We ran r2SCAN ΔSCF on HSE06 geometries on a Si atom (bonded to 4 O at 1.61 to 1.63 Å; 4.9 Å from the defect's centre; 5.0 Å into the amorphous SiO2 from the interface) at a Si dangling bond (backed by three O) (charge 0; spin moment 1 μB; 4.3 Å into the amorphous SiO2 from the interface) in a stack of SiO2 on (110) silicon (remark: atoms' shifts narrowly missed their lab check; one small model of the interface; the mean of any spin-split line; the frozen core made Si's shifts 12% too large in test molecules) and found that its Si 2p CLS vs. the same atom with the defect absent is 0.00 eV.